First-principles data

rutile VO$_{2}$
functional: PBEsol
density of states within about 0.2 eV of the Fermi energy: 0.507 states/eV per atom
spin polarization near the Fermi level: 82.56 %
modulus of rigidity (Hill average): 119.0 GPa
aggregate Young's modulus Y (VRH): 307.9 GPa
elastic stiffness c11: 328.0 GPa
elastic stiffness c12: 242.7 GPa

BaSrZrS4 (space group I4mm)
functional: SevenNet-l3i5 (machine-learned potential)
enthalpy of formation: -1.9 eV atom⁻¹

Sr2NI (space group R-3m)
functional: HSE06
electron effective mass: 0.25 m_e

Hf$_{7}$NbC$_{2}$N$_{2}$ (space group Pmm2)
functional: PBEsol
enthalpy of formation: -1.0 eV atom⁻¹

Au$_{2}$Pt$_{7}$ (space group P$\bar{3}$1m)
functional: HSE06
min. optical phonon freq. at Γ (imag. as negative): 58.35 cm-1

Cs$_{2}$NaYbCl$_{6}$ (space group Fm$\bar{3}$m), -2.4% biaxial strain in the (001) plane
functional: HSE06
remark: doubtful
harmonic mean of the directional hole effective masses: 1.655 m_e

PtPd$_{3}$P (space group C2/m), +2% biaxial strain in the (001) plane
functional: r2SCAN
cell length a: 7.963 angstrom
b: 8.026 angstrom
lattice parameter c: 5.250 angstrom
crystal density: 11.68 g cm⁻³
ε$_{zz}$ (z normal to the (001) plane): -1.596 %

Ag$_{6}$SnSO$_{8}$ (space group I4$_{1}$/amd), +2% biaxial strain in the (110) plane
functional: HSE06
calculated minimum direct band gap: 0.587 eV

Cu3Se2 (space group R32), +3.6% biaxial strain in the (0001) plane, other dimensions held
functional: OFR2
density of states within about 0.2 eV of the Fermi energy: 0.866 states/eV per atom

Co$_{4}$PtSi$_{5}$ (space group P4/m)
functional: PBEsol
crystal density: 8.498 g cm⁻³
nearest-neighbor distance averaged over all atoms: 2.377 angstrom
cell length a: 6.436 angstrom
lattice parameter c: 2.695 angstrom
average of the 14 shortest interatomic distances from the Pt site: 2.683 angstrom

Nb2MoCo (space group P4/mmm)
functional: MACE-MPA-0 (machine-learned potential)
remark: without LO-TO splitting
maximum zone-center phonon frequency (no LO-TO splitting): 217 cm-1

Ti$_{3}$NbCoAl$_{5}$ (space group P4mm), -3% uniaxial strain along [001]
functional: LDA
calculated energy gap: 0.0 eV